Calculated properties

With DFT (PBEsol), we obtain for InGaBi2 (I-42d) a formation energy from the elements of 0.06 eV per atom.

With PBEsol+DMFT, we obtain for Sr2CuO3 (Immm) a long-time d-shell moment in the paramagnet (maximum over sites) of 0.140 Bohr magnetons and an instantaneous d-shell moment (maximum over sites) of 0.760 Bohr magnetons.

Calculations on a neutral interstitial B atom in CuIr$_{3}$La$_{2}$P$_{4}$ (P$\bar{4}$m2) (periodic cell with 30 atoms) with HISS yield an average DOS within approximately ±0.4 eV of the Fermi level of 0.246 states/eV per atom.

With rev-vdW-DF2, we obtain for a neutral Cd vacancy (site 3 of 4) in Mg2Cd4ZnSe7 (R3m) (42-atom cell, from the pure elements) (remark: doubtful: it includes the strain energy of another functional's geometry) a formation energy E$_{f}$ of 3.11 eV.

Calculations on In at the Sn position in SnPd$_{4}$Ca$_{2}$Si$_{3}$ (P$\bar{4}$m2) (substitution level 1/4) with r2SCAN meta-GGA yield an energy of substitution of -0.04 eV.

With HSE06 hybrid DFT, we obtain for a neutral interstitial H atom in Ga$_{2}$Au$_{3}$Ba (P6/mmm) (periodic cell with 36 atoms) an average DOS within approximately ±0.4 eV of the Fermi level of 0.361 states/eV per atom.

Calculations on Ag$_{3}$CrSe$_{4}$ (P$\bar{4}$3m) with BEEF-vdW yield a formation energy from the elements of -0.14 eV per atom.

With DFT (PBEsol), we obtain for Ba at the Sr position (site 2 of 4) in Ca$_{3}$Sr$_{7}$ (P$\bar{1}$) (substitution level 1/21) an energy of substitution of 0.04 eV.

Calculations on the (110) surface of FeNiZn2 (P4/mmm) (3.7 Å film) with DFT-LDA yield an E$_{vac}$ − E$_{F}$ of 4.13 eV.

With DFT (PBEsol), we obtain for a neutral Y-site vacancy (next to 12 Si) in NiY$_{2}$Si$_{3}$ (P6/mmm) (24-atom simulation cell, with respect to the elemental phases) a formation energy E$_{f}$ of 4.64 eV.

With HSE06 hybrid DFT, we obtain for a thin (010)-oriented layer of Sn$_{3}$Pd$_{2}$RhYLa$_{2}$ (~13 Å thick ({10-10} of the parent hexagonal lattice), outermost La replaced by Lu) an E$_{vac}$ − E$_{F}$ of 3.46 eV.

Calculations on Sc8FeRu3Pd4 (I4/mmm) with WC (remark: doubtful: it includes the strain energy of another functional's geometry) yield a ΔE$_{mix}$ vs. P4/mmm Sc$_{2}$RuPd and P4/mmm Sc$_{2}$FePd of 2.286 meV atom⁻¹.

Calculations on the (1 1 0) facet of Co$_{5}$Mn (P4/mmm) (3.4 Å thick layer) with DFT (PBEsol) yield an average DOS within approximately ±0.2 eV of the Fermi level of 1.347 states/eV per atom, a DOS spin polarization near E$_{F}$ of -55.32 % and a maximum spin magnetic moment on a single atom of 3.432 Bohr magnetons.

Calculations on Ni$_{2}$PdCo$_{3}$ (P3m1) with EAM (force field) yield an incompressibility of 174 GPa.

Calculations on a neutral La-site vacancy in Cu$_{3}$AgLa$_{2}$As$_{4}$ (P$\bar{4}$m2) (periodic cell with 30 atoms) with DFT (PBEsol) yield an average DOS within approximately ±0.4 eV of the Fermi level of 0.288 states/eV per atom.

Calculations on the (1 1 0) facet of AgPt$_{4}$ (I4/m) (13.3 Å thick layer) with r2SCAN+rVV10 yield a surface energy γ of 2.68 J/m².